[r2SCAN+rVV10] bismuth oxysulfide (Bi2O2S) [Pnma]: mass density = 9.10 g/cm³, E_hull (compound itself excluded from the hull) = -45 meV/atom, cohesive energy per atom = 3.89 eV atom⁻¹
[r2SCAN+rVV10] molybdenum(VI) oxide (MoO3) [Cmcm]: formation energy = -2.0 eV atom⁻¹; vs experiment: MoO3 (Pnma): formation enthalpy -1.95 eV/atom
[HSEsol] Cl2S2TiZn [P-3m1]: calculated energy gap = 0.9 eV
[HSEsol] AgGaSiS4 [I222]: net spin moment = 0.0 μ_B/atom
[r2SCAN+U] Co3O6Re [P-1]: net spin moment = 0.0 μ_B/atom
[r2SCAN+U fit to orders] CoCsO2 [I-42d]: spin-wave bandwidth (total-energy mapping method) = 150 meV, Curie–Weiss temperature Θ_CW from exchange parameters fitted to magnetic orderings = -1249 K, magnon velocity v_m by energy-mapping analysis = 51.8 km/s, molecular-field Néel point (fit to ordered spin states) = 1165 K
[r2SCAN] InP3 [R-3m]: mass density = 4.23 g/cm³, cohesive energy per atom = 3.28 eV atom⁻¹, D(E_F) = 0.10 per eV per atom
[r2SCAN+rVV10] Cs2KSb [Fm-3m]: mass density = 3.88 g/cm³, E_hull (compound itself excluded from the hull) = 120 meV/atom, cohesive energy per atom = 1.78 eV atom⁻¹
[r2SCAN] MnN2Ta [R-3m]: highest magnetic moment on any atom = 4.00 μB, saturation magnetic polarisation J_s = 1.11 T, absolute spin polarisation at the Fermi level = 46 %, energy by which FM order is favored over the best competing order = 31 meV per magnetic atom
[r2SCAN+rVV10] Cl4MoORb3 [P4/mmm]: highest magnetic moment on any atom = 0.40 μB, saturation magnetic polarisation J_s = 0.04 T, absolute spin polarisation at the Fermi level = 24 %, energy by which FM order is favored over the best competing order = 22 meV per magnetic atom
[r2SCAN] BiRbSr [P63/mmc]: volume = 39 Å³/atom
[PBE] barium hydride iodide (BaHI) [P4/nmm]: formation energy = -1.2 eV atom⁻¹